Calculated properties

PET-OMat-S+D3(BJ) (machine-learned potential) run on Au2N4TeSe (No. 1) finished: volume = 25.0 Å³/atom
PBEsol run on PtAu2InBi intermetallic (No. 156) finished: volume = 24.0 Å³/atom
r²SCAN run on Pb2CGe (R3m) finished: volume = 25.2 Å³/atom
HSE06 run on NbMoCo3Al3 (Pmm2) finished: volume = 14.0 Å³/atom